DFT results

Within r2SCAN meta-GGA, Pt2HgTe3 in P-3m1 is found to have an average volume per atom of 25.4 Å³/atom.
SiGe7 in Amm2 (+1% uniaxial strain along [010]) was studied in r2SCAN meta-GGA, where its average volume per atom equals 22.7 Å³/atom.
NiHgZn2 in P4/mmm was studied in DFT-LDA, where its DOS near E_F (about ±0.2 eV) equals 0.366 states/eV per atom.
Within DFT (PBEsol), Hf2TiVO8 in C2/m (under biaxial strain of -2.4% in the (001) plane, other dimensions fixed) is found to have a theoretical energy gap of 0.00 eV.